Computed values

Formula, Space group, System, Theory, Remark, Highest optical phonon frequency at Γ [cm-1]
monoclinic Sn5MgSe6, "C2/m, monoclinic", -, MACE-MPA-0 (machine-learned potential), without LO-TO splitting, 166
rhombohedral ScNaTe2, "R-3m, rhombohedral", -, PET-OMat-S (machine-learned potential), without LO-TO splitting, 235
trigonal Pb2SrTe3, "P-3m1, trigonal", -, vdW-DF2, without LO-TO splitting, 131
hexagonal InPO4, "P6_222, hexagonal", -, PBEsol, without LO-TO splitting, 1170
monoclinic C8H6Se2, "P2_1/c, monoclinic", -, r2SCAN+D3(BJ), without LO-TO splitting, 3237
tetragonal CuBaSF, "P4/nmm, tetragonal", -, PBEsol, without LO-TO splitting, 298
tetragonal Tl2TeCl4Br2, "I4/mmm, tetragonal", -, PET-OMat-S (machine-learned potential), without LO-TO splitting, 268
hexagonal Ir6CrTi, "P-6m2, hexagonal", -, PBEsol, without LO-TO splitting, 275
tetragonal CdK2SiSe4, "I-42m, tetragonal", -, PBEsol, without LO-TO splitting, 426
tetragonal SnHgRb2Se4, "I-42m, tetragonal", -, SevenNet-l3i5 (machine-learned potential), without LO-TO splitting, 211
Mg3WPd12, P4/mmm, -, SevenNet-l3i5 (machine-learned potential), without LO-TO splitting, 244
β-tetrathiafulvalene (C6H4S4), -, P = 2 GPa, PET-OMat-S+D3(BJ) (machine-learned potential), without LO-TO splitting, 3177
monoclinic ZrCu2Te3, "P2_1/m, monoclinic", -, rVV10, without LO-TO splitting, 221
C6H8N2O2, P21/c, at 1.5 GPa, HSE06+D3(BJ), without LO-TO splitting, 3218
CoTiAl6, P-6m2, -, MACE-MPA-0 (machine-learned potential), without LO-TO splitting, 430
PbBe2ZnSe4, Pm, -, SevenNet-l3i5 (machine-learned potential), without LO-TO splitting, 431
tetragonal SnAlNb4, "I422, tetragonal", -, MACE-MPA-0 (machine-learned potential), without LO-TO splitting, 348
tetragonal GaCuPd2, "P4/mmm, tetragonal", -, PET-OMat-S (machine-learned potential), without LO-TO splitting, 215
tetragonal PbCs2Cl2At2, "I4/mmm, tetragonal", -, PET-MAD-S 1.6 (machine-learned potential), without LO-TO splitting, 125
cubic ScTiO3, "Pm-3m, cubic", -, PET-OMat-S (machine-learned potential), without LO-TO splitting, 664
rhombohedral AsCl3, "R-3, rhombohedral", P = 6 GPa, HSE06+D3, without LO-TO splitting, 403
rhombohedral Co2Rh3, "R-3m, rhombohedral", -, MACE-MPA-0 (machine-learned potential), without LO-TO splitting, 243
cubic AgSrBaSb, "F-43m, cubic", -, PBEsol, without LO-TO splitting, 104
rhombohedral ordered Al0.5Ga0.5, "R-3m, rhombohedral", -1.5% equibiaxial strain in (0001), MACE-MPA-0 (machine-learned potential), without LO-TO splitting, 216
Na2ZnSnSe4, I-42m, -, SevenNet-0 (machine-learned potential), without LO-TO splitting, 224
monoclinic SnAg4GeSe2Te4, "Cm, monoclinic", -, PET-MAD-S 1.6 (machine-learned potential), without LO-TO splitting, 224
orthorhombic Fe4ULiAs4, "Cmmm, orthorhombic", -, PBEsol, without LO-TO splitting, 346
monoclinic C4H10F4GeS2, "P2_1/c, monoclinic", P = 1.5 GPa, rVV10, without LO-TO splitting, 3116
double perovskite AgCs2AsCl6, -, -, PBEsol, without LO-TO splitting, 266
La6InGe2, P-62m, -, PET-OMat-S (machine-learned potential), without LO-TO splitting, 162
K2Ga2As3, P21/c, +2.25% uniaxial strain along [100], PBEsol, without LO-TO splitting, 250
tetragonal Os4MnV5, "P4/mmm, tetragonal", -, PBEsol, without LO-TO splitting, 310